Computed values

[r²SCAN] rhodium at the Σ7 (321)[-111] symmetric tilt grain boundary in body-centered cubic molybdenum, solute swapped for a Mo atom 2.0 Å from the plane of the boundary, one per 0.93 nm² of boundary area (remark: this method missed its lab check): segregation energy ΔE_seg from a bulk Mo substitutional site (negative if bound) = -0.65 eV